Q: What does rev-vdW-DF2 give for Ga3B5N5P3 (P3m1)?
A: The density of states N(E) averaged over approximately E_F ± 0.4 eV is 0.281 states/eV per atom.

Task: estimate the r²SCAN result for BaPd2Si (P63/mmc).
Answer: cell volume per atom 22.8 Å3/atom

Q: What does GGA-PBEsol give for PtPdAgGa (P4mm)?
A: The elastic constant C13 is 150.9 GPa, the elastic constant C33 is 211.6 GPa, the elastic constant C44 is 72.61 GPa, the isotropic Poisson ratio (VRH) is 0.355, the polycrystalline P-wave velocity is 4.317 km s⁻¹ and the v_t (polycrystal) is 2.045 km s⁻¹.

Task: estimate the HSE result for SrAl6 (P4/mmm).
Answer: density of states N(E) averaged over approximately E_F ± 0.2 eV 0.245 states/eV per atom

Q: What does RS-DDH give for BiGaCl6 (R-3)?
A: The computed lowest direct band-gap energy E_dir is 4.226 eV.

Q: What does r²SCAN give for K2AgAuS2 (P-6m2) (P-6m2 order with 50% unlike pairs)?
A: The formation enthalpy is -0.76 eV per atom.

Q: What does PET-OMAD-S (machine-learned potential) give for Cu2ZnCdGa2S6 (P1)?
A: The cell volume per atom is 19.4 Å3/atom.

Q: What does GGA-PBEsol give for Pd7Cd (Fm-3m) (remark: doubtful)?
A: The density of states N(E) averaged over approximately E_F ± 0.2 eV is 1.447 states/eV per atom.